Simulation summary

r2SCAN run on HfNiSi2 (space group Immm) finished: intraband plasma frequency = 2.63 eV, root-mean-square Fermi velocity = 2.87 ×10⁵ m/s, product of resistivity and mean free path = 22.3 ×10⁻¹⁶ Ω m², lowest free-carrier plasma energy = 2.40 eV, Drude plasma energy (maximum over directions) = 2.90 eV, resistivity–mean free path product along the best axis = 18.3 ×10⁻¹⁶ Ω m²
r2SCAN run on MgNiGa6 (space group R-3m, #166) finished: intraband plasma frequency = 5.62 eV, root-mean-square Fermi velocity = 8.52 ×10⁵ m/s, product of resistivity and mean free path = 14.4 ×10⁻¹⁶ Ω m², lowest free-carrier plasma energy = 5.53 eV, Drude plasma energy (maximum over directions) = 5.66 eV, resistivity–mean free path product along the best axis = 14.1 ×10⁻¹⁶ Ω m²
r2SCAN run on Sc2RhIn (space group P4/mmm, #123) finished: intraband plasma frequency = 4.12 eV, root-mean-square Fermi velocity = 4.46 ×10⁵ m/s, product of resistivity and mean free path = 14.4 ×10⁻¹⁶ Ω m², lowest free-carrier plasma energy = 4.11 eV, Drude plasma energy (maximum over directions) = 4.14 eV, resistivity–mean free path product along the best axis = 13.6 ×10⁻¹⁶ Ω m²
r2SCAN run on La5Si3N (space group I4/mcm, #140) finished: intraband plasma frequency = 1.48 eV, root-mean-square Fermi velocity = 1.89 ×10⁵ m/s, product of resistivity and mean free path = 46.0 ×10⁻¹⁶ Ω m², lowest free-carrier plasma energy = 1.20 eV, Drude plasma energy (maximum over directions) = 1.60 eV, resistivity–mean free path product along the best axis = 39.1 ×10⁻¹⁶ Ω m²
r2SCAN run on DyGa (space group Cmcm, #63) finished: intraband plasma frequency = 3.24 eV, root-mean-square Fermi velocity = 4.17 ×10⁵ m/s, product of resistivity and mean free path = 20.6 ×10⁻¹⁶ Ω m², lowest free-carrier plasma energy = 2.62 eV, Drude plasma energy (maximum over directions) = 3.82 eV, resistivity–mean free path product along the best axis = 14.8 ×10⁻¹⁶ Ω m²
r2SCAN run on NbZnGa2 (space group P4/mmm, #123) finished: intraband plasma frequency = 6.02 eV, root-mean-square Fermi velocity = 7.17 ×10⁵ m/s, product of resistivity and mean free path = 10.9 ×10⁻¹⁶ Ω m², lowest free-carrier plasma energy = 5.91 eV, Drude plasma energy (maximum over directions) = 6.08 eV, resistivity–mean free path product along the best axis = 10.4 ×10⁻¹⁶ Ω m²
r2SCAN+rVV10 run on BiSbP (space group P-1, #2) finished: intraband plasma frequency = 2.82 eV, root-mean-square Fermi velocity = 7.05 ×10⁵ m/s, product of resistivity and mean free path = 47.5 ×10⁻¹⁶ Ω m², lowest free-carrier plasma energy = 1.85 eV, Drude plasma energy (maximum over directions) = 3.70 eV, resistivity–mean free path product along the best axis = 29.1 ×10⁻¹⁶ Ω m²
r2SCAN run on Y2Pt5Ga (space group I4mm, #107) finished: intraband plasma frequency = 3.37 eV, root-mean-square Fermi velocity = 5.27 ×10⁵ m/s, product of resistivity and mean free path = 24.2 ×10⁻¹⁶ Ω m², lowest free-carrier plasma energy = 3.31 eV, Drude plasma energy (maximum over directions) = 3.48 eV, resistivity–mean free path product along the best axis = 22.0 ×10⁻¹⁶ Ω m²
r2SCAN run on V2Co9Al (space group P4/mmm, #123) finished: intraband plasma frequency = 3.46 eV, root-mean-square Fermi velocity = 2.42 ×10⁵ m/s, product of resistivity and mean free path = 11.5 ×10⁻¹⁶ Ω m², lowest free-carrier plasma energy = 2.67 eV, Drude plasma energy (maximum over directions) = 3.79 eV, resistivity–mean free path product along the best axis = 9.18 ×10⁻¹⁶ Ω m²
r2SCAN run on Y5Pd4Ge6 (space group Immm, #71) finished: intraband plasma frequency = 2.19 eV, root-mean-square Fermi velocity = 3.71 ×10⁵ m/s, product of resistivity and mean free path = 43.5 ×10⁻¹⁶ Ω m², lowest free-carrier plasma energy = 1.57 eV, Drude plasma energy (maximum over directions) = 3.00 eV, resistivity–mean free path product along the best axis = 26.8 ×10⁻¹⁶ Ω m²
r2SCAN run on PuNi2Si2 (space group I4/mmm, #139) finished: intraband plasma frequency = 3.67 eV, root-mean-square Fermi velocity = 2.78 ×10⁵ m/s, product of resistivity and mean free path = 11.2 ×10⁻¹⁶ Ω m², lowest free-carrier plasma energy = 2.96 eV, Drude plasma energy (maximum over directions) = 3.98 eV, resistivity–mean free path product along the best axis = 9.72 ×10⁻¹⁶ Ω m²
r2SCAN run on BaSrCa2Au (space group P4/mmm) finished: intraband plasma frequency = 2.88 eV, root-mean-square Fermi velocity = 4.41 ×10⁵ m/s, product of resistivity and mean free path = 27.7 ×10⁻¹⁶ Ω m², lowest free-carrier plasma energy = 2.69 eV, Drude plasma energy (maximum over directions) = 3.22 eV, resistivity–mean free path product along the best axis = 21.2 ×10⁻¹⁶ Ω m²